Q: What does DFT (PBEsol) give for Sn3Ge2Si (P3m1)?
A: The energy of formation is 0.1 eV per atom.

Task: estimate the vdW-DF-cx result for the cadmium magnesium oxide Cd2Mg5O7 (R3m, #160) (remark: doubtful: it includes the strain energy of another functional's geometry).
Answer: energy of formation -2.3 eV per atom

Task: estimate the DFT (LDA) result for the lead zinc sulfide Pb4ZnS5 (I4, #79).
Answer: energy of formation -0.7 eV per atom

Task: estimate the MACE-MPA-0+D3(BJ) (machine-learned potential) result for BaLa3N3O3Sr2 (Cm, #8).
Answer: energy of formation -2.2 eV per atom

Task: estimate the r2SCAN+rVV10 result for S3Se3TiZr2 (P3m1, #156).
Answer: energy of formation -1.6 eV per atom

Q: What does SevenNet-l3i5 (machine-learned potential) give for O6Ru2Si (P-31m, #162)?
A: The energy of formation is -1.4 eV per atom.

Experiment gives LaSi2 (I41/amd) a formation enthalpy of -44.4 kcal/mol (298 K).
Q: What does DFT (PBEsol) give for the lanthanum silicide LaSi2 (P6_3mc, #186)?
A: The energy of formation is -0.5 eV per atom.

Q: What does vdW-DF3-opt2 give for As4Ga2In5N3 (R3m, #160) (remark: doubtful: it includes the strain energy of another functional's geometry)?
A: The energy of formation is 0.1 eV per atom.

Task: estimate the DFT (r2SCAN) result for La4Pd3PtBi4 (P-43m).
Answer: energy of formation -1.1 eV per atom

Q: What does DFT (r2SCAN) give for B4N3P (Pm, #6)?
A: The energy of formation is -0.6 eV per atom.

Q: What does DFT (r2SCAN) give for the Mg-Ti-Pt compound MgTiPt2 (P4/mmm, #123)?
A: The energy of formation is -1.0 eV per atom.

Q: What does N12 give for Au2Te2S (C2/m)?
A: The energy of formation is 0.1 eV per atom.

Task: estimate the r2SCAN+D4 result for Ag2KPTe4 (I-42m, #121).
Answer: energy of formation -0.2 eV per atom

Task: estimate the r2SCAN+D3(BJ)-ATM result for CaZnGeSe4 (I-4) (remark: doubtful: it includes the strain energy of another functional's geometry).
Answer: energy of formation -1.0 eV per atom

Q: What does DFT (r2SCAN) give for FMg2N (R-3m, #166)?
A: The energy of formation is -2.0 eV per atom.

Q: What does DFT (LDA) give for Bi2Ca8N2SeTe (Amm2, #38) (remark: doubtful: it includes the strain energy of another functional's geometry)?
A: The energy of formation is -1.4 eV per atom.